| Formula | Symmetry | Case | Functional | Remark | Surface energy [J/m²] |
|---|---|---|---|---|---|
| IrRuTaMg | F-43m | (331) slab | DFT (r2SCAN) | - | 2.8 |
| ordered Hf0.5Zr0.5Ni3 | Fm-3m | (100) slab, nonmagnetic calculation | DFT (PBEsol) | - | 2.4 |
| LiPd2ScTe2 | P-4m2 | (112) surface | r2SCAN+rVV10 | - | 1.0 |
| Fe3MnN4 | P-4m2 | (102) slab | DFT (r2SCAN) | - | 1.4 |
| NiRu | Pmmn | (001) surface | DFT (r2SCAN) | - | 2.6 |
| VZr2YO8 | I-4 | (101) slab | DFT (r2SCAN) | - | 1.3 |
| Ba24IrSb7(BO3)8 | P-3m1 | (0001) surface | DFT (r2SCAN) | may be polar | 0.7 |
| Cu2Ga | P-62m | (10-11) surface, another cut | DFT (r2SCAN) | - | 1.1 |